Simulation summary

reduced-density amorphous InGaZnO4 (ρ = 5.53 g cm⁻³), Zn atom (bonded to 4 O at 1.91 to 2.09 Å), melt-quench model no. 8, without defects | HSE06 on r²SCAN geometries (remark: such values missed their lab check; a learned potential made the glass) | quadrupole coupling C_Q of ⁶⁷Zn 20.7 MHz
amorphous InGaZnO_x (In/Ga/Zn molar ratio 1/3/2), Zn atom (bonded to 4 O at 1.89 to 2.09 Å), melt-quench model no. 4, without defects | HSE06 on r²SCAN geometries (remark: such values missed their lab check; a learned potential made the glass) | quadrupole coupling C_Q of ⁶⁷Zn 23.0 MHz
amorphous InGaZnO_x (In/Ga/Zn molar ratio 1/1/4), Zn atom (bonded to 4 O at 1.95 to 2.04 Å), melt-quench model no. 3, without defects | HSE06 on r²SCAN geometries (remark: such values missed their lab check; a learned potential made the glass) | quadrupole coupling C_Q of ⁶⁷Zn -17.8 MHz
amorphous InGaZnO_x (In/Ga/Zn molar ratio 5/1/6), Zn atom (bonded to 4 O; 2.56 Å from the defect) at interstitial H (charge +1; as a hydroxyl; nearest metals Zn at 2.6 Å, In at 2.7 Å, In at 2.7 Å, In at 2.9 Å and Zn at 2.9 Å) | HSE06 on r²SCAN geometries (remark: such values missed their lab check; a learned potential made the glass; the sign means little, as η is near 1) | quadrupole coupling C_Q of ⁶⁷Zn -23.5 MHz
amorphous In-Zn mixed oxide with a molar In-to-Zn ratio of 1:3, Zn atom (bonded to 3 O at 1.86 to 1.97 Å), melt-quench model no. 1, without defects | HSE06 on r²SCAN geometries (remark: such values missed their lab check; a learned potential made the glass) | quadrupole coupling C_Q of ⁶⁷Zn 56.1 MHz
amorphous In-Ga-Zn oxide (In:Ga:Zn = 1:3:6), Zn atom (bonded to 4 O; 2.56 Å from the defect) at an O vacancy (charge 0; the missing O was bonded to 1 Ga and 2 Zn; nearest metals Ga at 1.5 Å, Zn at 1.6 Å, Zn at 2.6 Å, Ga at 2.9 Å and Zn at 3.7 Å) | r2SCAN meta-GGA (remark: such values missed their lab check; a learned potential made the glass; includes a lasting rearrangement of the glass) | quadrupole coupling C_Q of ⁶⁷Zn -32.7 MHz | field-gradient asymmetry η 0.47